Simulation summary

When tetrakis(dimethylamido)hafnium adsorbed on a full inhibitor layer of iodoethane (bound by EtI → C2H5* + I*; 2.7 per nm²) on bare copper(111) (simulation cell cross-section 1.48 nm²) is calculated with optB88-vdW//r2SCAN+rVV10 (remark: not checked against measurements), the molecular E_ads, negative for exothermic adsorption is -0.89 eV.
When p-toluidine adsorbed on methylated amorphous SiO₂ with 2.8 × 10¹⁴ Si-CH₃/cm² and 1.4 × 10¹⁴ OH/cm² (SiOCH model) (simulation cell cross-section 1.45 nm²) is calculated with HSE06-D3(BJ)//r2SCAN+rVV10 (remark: not checked against measurements; one patch of a glass that a learned potential made; the slab may have a lower form), the molecular E_ads, negative for exothermic adsorption is -1.15 eV.
When H2 adsorbed on AlN(0001), with NH2 on three in four of the top Al atoms and NH3 on the rest, carrying the product of N-H* + Mo(NtBu)2(NMe2)2 → N-Mo(NtBu)2(NMe2)* + HNMe2 (simulation cell cross-section 1.00 nm²) is calculated with HSE06-D3(BJ)//r2SCAN+rVV10 (remark: not checked against measurements; the polar slab has an unscreened field; the precursor's own reaction is doubtful), the molecular E_ads, negative for exothermic adsorption is -0.12 eV.
We ran HSE06-D3(BJ)//r2SCAN+rVV10 on W(CO)6 adsorbed on a full inhibitor layer of (dimethylamino)trimethylsilane (bound by SiMe3(NMe2) + H* → SiC3H9* + C2H7N; 2.7 per nm²) on non-crystalline Al₂O₃ with 7.2 surface OH groups per square nanometer (simulation cell cross-section 1.11 nm²) (remark: not checked against measurements; one patch of a glass that a learned potential made; the slab has a lower form) and found that its molecular E_ads, negative for exothermic adsorption is -0.73 eV.
We ran r2SCAN+rVV10 on methoxo(methyl)bis(methylcyclopentadienyl)hafnium adsorbed on bare ruthenium(0001) (simulation cell cross-section 1.01 nm²) (remark: crowded by its periodic images; the adsorbed molecule has a nearly broken bond) and found that its molecular E_ads, negative for exothermic adsorption is -2.46 eV.
When trimethylindium adsorbed on a full inhibitor layer of aniline (bound by aniline → C6H6N* + ½ H2; 2.6 per nm²) on bare molybdenum(110) (simulation cell cross-section 1.54 nm²) is calculated with r2SCAN+rVV10 (remark: not checked against measurements), the molecular E_ads, negative for exothermic adsorption is -0.81 eV.
When bis(tert-butylimido)bis(dimethylamido)molybdenum adsorbed on a full inhibitor layer of trimethoxy(propyl)silane (bound by Si(nPr)(OMe)3 → SiC5H13O2* + CH3O*; 1.7 per nm²), less one molecule per cell, on clean TiN(100) surface (simulation cell cross-section 1.78 nm²) is calculated with rev-vdW-DF2//r2SCAN+rVV10 (remark: not checked against measurements), the molecular E_ads, negative for exothermic adsorption is -0.38 eV.
We ran rev-vdW-DF2//r2SCAN+rVV10 on HfI4 adsorbed on a full inhibitor layer of acetic acid (bound by AcOH → C2H3O2* + ½ H2; 7.4 per nm²) on bare tungsten(110) (simulation cell cross-section 1.48 nm²) (remark: not checked against measurements) and found that its molecular E_ads, negative for exothermic adsorption is -0.44 eV.
When HfCl4 adsorbed on a full inhibitor layer of bis(dimethylamino)dimethylsilane (bound by SiMe2(NMe2)2 + H* → SiC4H12N* + C2H7N; 2.0 per nm²), less one molecule per cell, on non-crystalline TiO₂ with 4.1 surface OH groups per square nanometer (simulation cell cross-section 1.46 nm²) is calculated with rev-vdW-DF2//r2SCAN+rVV10 (remark: not checked against measurements; includes a rearrangement of the surface; one patch of a glass that a learned potential made), the molecular E_ads, negative for exothermic adsorption is -1.52 eV.
We ran RPBE//r2SCAN+rVV10 on bis(acetylacetonato)dicarbonylruthenium adsorbed on bare C54-phase TiSi₂(001) (simulation cell cross-section 1.57 nm²) (remark: not checked against measurements; a lower, reacted state exists; includes a rearrangement of the surface; the adsorbed molecule has a nearly broken bond; the slab has a lower form) and found that its molecular E_ads, negative for exothermic adsorption is -1.02 eV.
We ran r2SCAN+rVV10 on MoOCl4 adsorbed on bare Co(0001) (0.84 nm² cell) (remark: the adsorbed molecule has a nearly broken bond) and found that its molecular E_ads, negative for exothermic adsorption is -4.36 eV.
We ran r2SCAN+rVV10 on MoCl5 adsorbed on non-crystalline HfO₂ with 6.7 surface OH groups per square nanometer (simulation cell cross-section 1.19 nm²) (remark: not checked against measurements; includes a rearrangement of the surface; one patch of a glass that a learned potential made) and found that its molecular E_ads, negative for exothermic adsorption is -2.93 eV.
We ran optB88-vdW//r2SCAN+rVV10 on trichloro(propyl)silane adsorbed on a-Si₃N₄ with 4.3 NH₂/nm² and 4.3 NH/nm² (simulation cell cross-section 1.16 nm²) (remark: not checked against measurements; one patch of a glass that a learned potential made; the slab has a lower form) and found that its molecular E_ads, negative for exothermic adsorption is -0.82 eV.
When 3-hexyne adsorbed on hydroxylated monoclinic ZrO2(-111), with 4.5 bridging OH per nm² (1.33 nm² cell) is calculated with HSE06-D3(BJ)//r2SCAN+rVV10 (remark: not checked against measurements), the molecular E_ads, negative for exothermic adsorption is -0.95 eV.
We ran r2SCAN+rVV10 on RuO4 adsorbed on amorphous Si₂N₂O surface terminated with 1.7 NH₂, 3.4 OH and 3.4 NH groups per nm² (simulation cell cross-section 1.18 nm²) (remark: not checked against measurements; an electron probably moves on adsorption; one patch of a glass that a learned potential made; the slab has a lower form) and found that its molecular E_ads, negative for exothermic adsorption is -0.57 eV.
We ran rev-vdW-DF2//r2SCAN+rVV10 on bis(ethylcyclopentadienyl)ruthenium adsorbed on a full inhibitor layer of acetylacetone (enol) (bound by Hacac + OH* → C5H7O2* + H2O; 2.8 per nm²), less one molecule per cell, on Cu₂O(100) with bridging OH at an areal density of 5.6/nm², standing in for copper's native oxide (simulation cell cross-section 1.43 nm²) (remark: not checked against measurements) and found that its molecular E_ads, negative for exothermic adsorption is -0.77 eV.